| compound | symmetry | case | theory | remark | result |
|---|---|---|---|---|---|
| otherwise H-covered Si(001) with a (2×1) reconstruction | - | reaction SiH2Cl* + H* → SiH2* + HCl(g) (elimination from an adsorbed fragment; the group's Cl leaves with the other site's H) at the two atoms of one dimer (Ge-SiH2Cl and Ge-H), cell cross-section 2.36 nm² parallel to the surface | transition-state theory on RPBE//r²SCAN+rVV10 | not checked against measurements; a lower path may exist | log10 of the rate constant of crossing the barrier in s⁻¹ (from the start of the path, 400 °C) -6.0; log10 of the rate constant of crossing the barrier in s⁻¹ (from the start of the path, 600 °C) -1.5; log10 of the rate constant of crossing the barrier in s⁻¹ (from the start of the path, 800 °C) 1.3; log10 of the rate constant of crossing the barrier in s⁻¹ (from the start of the path, 1000 °C) 3.3 |
| In-Ga-Zn oxide (amorphous, 1:3:6 metal atomic ratio) | - | O atom (of a hydroxyl; neighbours Ga at 2.06 Å (which has 5 O), Zn at 2.07 Å (4 O), In at 2.36 Å (5 O); H at 0.976 Å; 0.98 Å from the defect) at an O vacancy holding two H (charge +2; as one H on metal and a hydroxyl; the missing O was bonded to 1 In, 1 Ga and 1 Zn; nearest metals Ga at 2.1 Å, Zn at 2.5 Å, In at 2.7 Å, Zn at 3.3 Å and Ga at 3.5 Å) | DFT-r2SCAN | such values missed their lab check; a learned potential made the glass | quadrupole coupling C_Q of ¹⁷O -5.58 MHz; field-gradient asymmetry η 0.54 |
| monoclinic ZrO2 | P21/c | F on O's site next to a vacancy of O, in its lowest form at each charge | DFT-HSE06 | the supercell may bias an open shell's anisotropy; not checked against measurements | slope of the formation energy with tensile biaxial strain in the (001) plane (charge 0) -32 meV/%; slope of the formation energy with tensile strain under uniaxial stress along [100] (charge 0) -5 meV/% |
| O on Se's site in free-standing monolayer WSe2 (2H) under 2% biaxial compression | - | - | r²SCAN+rVV10 | a lower bound, as the guest's own compounds aren't counted; not checked against measurements | formation energy when neutral (W-rich, with O from O2 gas) -2.91 eV; formation energy when neutral (Se-rich, with O from O2 gas) -2.11 eV |
| decomposition C2H5* → CH3CH* + H* over Ni-terminated δ-Ni2Si(100), indexed with b < a < c | - | - | rev-vdW-DF2 | not checked against measurements | reaction energy (each species adsorbed separately) 0.37 eV |
| amorphous Si:H at 10 at.% H concentration (cell composition H12Si108) | - | reaction Si-Si + NH3 → Si-NH2 + H-Si of one molecule with one Si-Si bond, at one 2.37 Å bond picked as typical, with the attacked Si bonded to 4 Si, and the leaving Si to 4 Si at angles of 90°, 96° and 116° to the bond, with the molecule beside it, before it reacts | r²SCAN+rVV10 | a learned potential made the glass; other bonds change too | distance from the attacked Si to the leaving Si 2.41 Å; distance from the attacked Si to the molecule's N 3.12 Å; distance from the molecule's N to the transferred H 1.03 Å; distance from the leaving Si to the transferred H 3.73 Å |
| reaction Ti(CH3)2Cp2(g) + 17/2 [AlH(CH3)2]2(g) → Al3Ti(s) + 2 AlCp(g) + 12 Al(CH3)3(g) + 17/2 H2(g) | - | - | CCSD(T) with measured sublimation enthalpies and rev-vdW-DF2's formation energy of the solid | - | reaction enthalpy at 298 K 7.17 eV |
| polar orthorhombic (Pca21) HfO2 | - | clamped to the polar phase's (111) plane at -1% biaxial strain, in its own lowest orientation | DFT-PBEsol | not checked against measurements | energy relative to the polar Pca21 film 0.0 meV per formula unit |
| AlN | P63mc | Se on N's site at the I1 stacking fault on (0001), charge +1 | HSE06 on r²SCAN geometries | not checked against measurements | segregation energy (on the site nearest the fault plane, negative if bound, from the side of the polar fault on which the guest's energy is lower) -0.041 eV; segregation energy (on the lowest site near the fault, negative if bound, from the side of the polar fault on which the guest's energy is lower) -0.043 eV |
| Cl substituting for Al at the Σ3 (111)[1-10] symmetric tilt grain boundary in CsCl-type IrAl | - | substituting on the most compressed Al site, one solute atom per 0.62 nm² | DFT-r2SCAN | not checked against measurements | segregation energy from a substitutional site in bulk IrAl (negative if bound) -1.77 eV |
| amorphous In-Ga-Zn oxide (In:Ga:Zn = 2:1:2) | - | O atom (bonded to 3 In and 1 Zn; 2.54 Å from the defect) at an O vacancy holding two H (charge 0; as two H on metals; the missing O was bonded to 2 In and 2 Zn; nearest metals In at 2.2 Å, In at 2.2 Å, Zn at 2.6 Å, Zn at 3.1 Å and In at 3.7 Å) | LAK on r²SCAN geometries | such values missed their lab check; a learned potential made the glass | quadrupole coupling C_Q of ¹⁷O 1.41 MHz |
| gas-phase dissociative ionization e⁻ + SnMe3(NCO) → SnMe3 + NCO⁺ + 2 e⁻ | - | - | r²SCAN-D4//ωB97X-D3(BJ) | not checked against measurements | thermochemical threshold energy at 0 K 15.76 eV |